Calculated properties

Crystal	Case	Theory	Remark	Result
*HCOOH → *COOH + *H on N(CH3)2*-precovered Mo(110), 2.7 N(CH3)2* nm⁻²	surface cell area 1.12 nm²	rev-vdW-DF2	-	breaking C-H bond distance at the TS 1.43 angstrom; ν‡ (magnitude of the imaginary frequency, fixed slab) 548 cm⁻¹; net Bader charge of the adsorbate at the transition state -1.02 e; ZPE correction to the forward barrier -0.13 eV
product complex of the vapor-phase ligand redistribution Hf(CH3)2F2 + Al(CH3)3 → Hf(CH3)3F + Al(CH3)2F	S = 0	PW6B95-D3(BJ)//ωB97X-D3(BJ)	not checked against measurements	ΔH(298 K) relative to separated reactants -79.4 kJ mol⁻¹